{"compound": "RbTi2Br9", "space_group": "P2/c", "system": "Ga on Ti's site, in equilibrium with the phases into which the crystal would decompose", "method": "r2SCAN+rVV10 with HSE06 band edges", "formation energy with Fermi level in mid gap [eV]": 1.70}
{"compound": "As2Se3 (arsenic triselenide)", "space_group": "Pnma", "system": "Se(As), 4c site at fractional coordinates (0.37, 0.25, 0.96), growth optimized for forming this defect", "method": "r2SCAN+rVV10 with HSE06 band edges", "remark": "The perfect crystal gains by a distortion that a defect or a carrier set off in another calculation, so it is probably unstable at 0 K, and these numbers are for the undistorted form", "formation energy with Fermi level in mid gap [eV]": 0.96}
{"compound": "ordered CdSe0.5S0.5", "space_group": "P3m1", "system": "H(i), defect formation energy minimized over growth conditions", "method": "r2SCAN+rVV10 with HSE06 band edges", "remark": "further charges may be stable", "formation energy with Fermi level in mid gap [eV]": 1.26}
{"compound": "BaZn2Si2O7", "space_group": "Cmcm", "system": "Si vacancy, in the growth that favours it most", "method": "r2SCAN with HSE06 band edges", "formation energy with Fermi level in mid gap [eV]": 5.26}
{"compound": "HgCdS2", "space_group": "Pna21", "system": "interstitial S, in the growth that favours it most", "method": "r2SCAN+rVV10 with HSE06 band edges", "formation energy with Fermi level in mid gap [eV]": 1.26}
{"compound": "orthorhombic SiAs2", "space_group": "Pbam", "system": "Si vacancy, site 4h at 0.19 0.76 0.5, in the growth that favours it most", "method": "r2SCAN+rVV10 with HSE06 band edges", "remark": "further charges may be stable", "formation energy with Fermi level in mid gap [eV]": 2.07}
{"compound": "TlAlGeS3", "space_group": "P2_1/m", "system": "As(Ge), defect formation energy minimized over growth conditions", "method": "r2SCAN with HSE06 band edges", "formation energy with Fermi level in mid gap [eV]": 1.20}
{"compound": "LuBiO3", "space_group": "C2/c", "system": "F(O), 8f (0.15, 0.04, 0.83), growth conditions giving the lowest defect formation energy", "method": "r2SCAN with HSE06 band edges", "remark": "further charges may be stable", "formation energy with Fermi level in mid gap [eV]": -0.09}
{"compound": "Ba2Y(CO3)2F3", "space_group": "Pbcn", "system": "V(O), position 8d, fractional coordinates 0.2, 0.12, 0.86, growth limit with the lowest E_form for this defect", "method": "r2SCAN with HSE06 band edges", "remark": "further charges may be stable", "formation energy with Fermi level in mid gap [eV]": 2.16}
{"compound": "HfZrO4", "space_group": "Cmmm", "system": "interstitial Hf, in the growth that favours it most", "method": "r2SCAN with HSE06 band edges", "remark": "further charges may be stable", "formation energy with Fermi level in mid gap [eV]": -1.98}
{"compound": "LiNbO2 (lithium niobite)", "space_group": "R3m", "system": "V(O), 3a position (0, 0, 0.59), optimal growth conditions for forming this defect", "method": "r2SCAN with HSE06 band edges", "formation energy with Fermi level in mid gap [eV]": 1.07}
{"compound": "ScAl3N4", "space_group": "Cm", "system": "Mg on Al's site, site 2a at 0.24 0 0.9, in the growth that favours it most", "method": "r2SCAN with HSE06 band edges", "formation energy with Fermi level in mid gap [eV]": 0.25}
{"compound": "Na2Cu4S3", "space_group": "C2/m", "system": "V(Cu), 4i site, fractional coordinates 0.48, 0, 0.62, growth regime where this defect forms most readily", "method": "r2SCAN with HSE06 band edges", "formation energy with Fermi level in mid gap [eV]": -0.30}
{"compound": "ordered Mg0.5Zn0.5Se", "space_group": "Pmn2_1", "system": "V(Se), 2a position (0, 0.38, 0.26), optimal growth conditions for forming this defect", "method": "r2SCAN+rVV10 with HSE06 band edges", "remark": "further charges may be stable", "formation energy with Fermi level in mid gap [eV]": 2.31}
{"compound": "orthorhombic magnesium silicon nitride", "space_group": "Pna2_1", "system": "Mg(Si), defect formation energy minimized over growth conditions", "method": "r2SCAN with HSE06 band edges", "formation energy with Fermi level in mid gap [eV]": 1.92}
{"compound": "CaBiO(CO3)F", "space_group": "Pcca", "system": "F vacancy, in the growth that favours it most", "method": "r2SCAN with HSE06 band edges", "remark": "The perfect crystal gains by a distortion that a defect or a carrier set off in another calculation, so it is probably unstable at 0 K, and these numbers are for the undistorted form", "formation energy with Fermi level in mid gap [eV]": -0.41}